t-PbZr0.5Ti0.5O3(001) (space group P4mm) between Rh-terminated RhAl(001) electrodes in short circuit, 17 cation planes thick, ending in (Zr,Ti)O2, ordered alloy, CsCl-type RhAl strained to fit the film, abrupt single-domain model, at the interface that the polarization points toward; r²SCAN+rVV10 (remark: not checked against measurements; the electrode is strained by up to 5.2%); areal density of contacts from the film's Zr to the electrode's Rh 12.6 per nm²; shortest length of contacts from the film's Zr to the electrode's Rh 2.76 Å; mean length of contacts from the film's Zr to the electrode's Rh 2.76 Å; areal density of contacts from the film's Zr to the electrode's Al 3.1 per nm²; shortest length of contacts from the film's Zr to the electrode's Al 3.32 Å; mean length of contacts from the film's Zr to the electrode's Al 3.32 Å